Simulation summary

BaRh₂IrGa₄ (R3̄m); r2SCAN; maximum ρλ over the transport axes: 105 ×10⁻¹⁶ Ω m²
Y₂Pd₄Zn₅ (Fmmm); r2SCAN; maximum ρλ over the transport axes: 24.2 ×10⁻¹⁶ Ω m²
Sc₄TiSb₅ (I4/mmm); r2SCAN; maximum ρλ over the transport axes: 42.1 ×10⁻¹⁶ Ω m²
Y₄Ir₂Au (R3̄m); r2SCAN; maximum ρλ over the transport axes: 17.2 ×10⁻¹⁶ Ω m²
1T-LiTiS2 (P-3m1); r2SCAN; maximum ρλ over the transport axes: 112 ×10⁻¹⁶ Ω m²; current spin polarization: 45 %
Sc₆MgFe₂ (Immm); r2SCAN; maximum ρλ over the transport axes: 38.1 ×10⁻¹⁶ Ω m²; current spin polarization: 31 %
Y2ScAlC (P4/mmm); r2SCAN; maximum ρλ over the transport axes: 204 ×10⁻¹⁶ Ω m²
SrAg₂Sb₂ (I4/mmm); r2SCAN+rVV10; maximum ρλ over the transport axes: 25.8 ×10⁻¹⁶ Ω m²
CoRh₂InB (P4/mmm); r2SCAN; maximum ρλ over the transport axes: 33.5 ×10⁻¹⁶ Ω m²; current spin polarization: -4 %
SrIr₃Ge₂ (P6/mmm); r2SCAN; maximum ρλ over the transport axes: 30.5 ×10⁻¹⁶ Ω m²
LaAgO₃ (R3̄c); r2SCAN; maximum ρλ over the transport axes: 49.7 ×10⁻¹⁶ Ω m²
Ti₄Pd₂Zn (R3̄m); r2SCAN; maximum ρλ over the transport axes: 24.7 ×10⁻¹⁶ Ω m²
V₈Ga (I4/mmm); r2SCAN; maximum ρλ over the transport axes: 20.3 ×10⁻¹⁶ Ω m²
Sr₃Y₃MgS₈ (R3̄m); r2SCAN+rVV10; maximum ρλ over the transport axes: 42.8 ×10⁻¹⁶ Ω m²
ZrNi₆Ga (P4/mmm); r2SCAN; maximum ρλ over the transport axes: 21.1 ×10⁻¹⁶ Ω m²; current spin polarization: 5 %
Ta₃W₂Ir (P4/mmm); r2SCAN; maximum ρλ over the transport axes: 12.9 ×10⁻¹⁶ Ω m²
ZrFePt₂ (P4/mmm); r2SCAN; maximum ρλ over the transport axes: 18.0 ×10⁻¹⁶ Ω m²; current spin polarization: -34 %
NiGe₄ (I4/mmm); r2SCAN; maximum ρλ over the transport axes: 10.1 ×10⁻¹⁶ Ω m²
LaNiPdSnSb (P4/nmm); r2SCAN; maximum ρλ over the transport axes: 23.0 ×10⁻¹⁶ Ω m²
YAgAs₂ (P4/nmm); r2SCAN; maximum ρλ over the transport axes: 315 ×10⁻¹⁶ Ω m²
Y₃Zn₉In₂ (Immm); r2SCAN; maximum ρλ over the transport axes: 27.4 ×10⁻¹⁶ Ω m²
NdMgPt (P6̄2m); r2SCAN; maximum ρλ over the transport axes: 20.6 ×10⁻¹⁶ Ω m²
LaPdGa₆ (P4/mmm); r2SCAN; maximum ρλ over the transport axes: 30.8 ×10⁻¹⁶ Ω m²
Hf6Ru5Rh (Immm); r2SCAN; maximum ρλ over the transport axes: 20.8 ×10⁻¹⁶ Ω m²